Calculated properties

Task: estimate the DFT-r2SCAN result for CaAlGe<sub>2</sub> (P-3m1).
Answer: unscreened Drude plasma frequency ħω_p 1.51 eV, minimum Drude plasma frequency over polarization directions 1.22 eV, lowest plasmon frequency 14.67 eV, absorptance averaged over the solar spectrum in the opaque limit 57 %, T<sub>vis</sub> of a 10 nm film 24 % and width of the photon-energy range with hyperbolic dispersion 0.00 eV

Q: What does DFT-r2SCAN give for MgIn<sub>4</sub>SnS<sub>8</sub> (R3m)?
A: The unscreened Drude plasma frequency ħω_p is 1.54 eV, the minimum Drude plasma frequency over polarization directions is 1.46 eV, the lowest plasmon frequency is 16.25 eV, the onset of interband transitions is 0.50 eV, the absorptance averaged over the solar spectrum in the opaque limit is 79 % and the T<sub>vis</sub> of a 10 nm film is 80 %.

Q: What does DFT-r2SCAN give for AgAu<sub>2</sub>Zn<sub>3</sub> (Cmmm)?
A: The unscreened Drude plasma frequency ħω_p is 8.43 eV, the minimum Drude plasma frequency over polarization directions is 7.94 eV, the localised surface plasmon Q factor (−ε<sub>1</sub>/ε<sub>2</sub>) for 633 nm light is 1.5, the absorptance averaged over the solar spectrum in the opaque limit is 18 %, the T<sub>vis</sub> of a 10 nm film is 33 % and the width of the photon-energy range with hyperbolic dispersion is 0.00 eV.

Q: What does DFT-r2SCAN give for Y2Ru2B2C (C2/m)?
A: The unscreened Drude plasma frequency ħω_p is 3.38 eV, the minimum Drude plasma frequency over polarization directions is 1.77 eV, the lowest plasmon frequency is 16.84 eV, the absorptance averaged over the solar spectrum in the opaque limit is 52 %, the T<sub>vis</sub> of a 10 nm film is 27 % and the width of the photon-energy range with hyperbolic dispersion is 0.00 eV.